First-principles data

- amorphous As0.5Se0.32In0.1Ge0.08: r2SCAN+rVV10 (remark: a learned potential made the glass; this method failed its lab check; its conductivities tend to be low) Allen–Feldman κ at 600 K 0.179 W/mK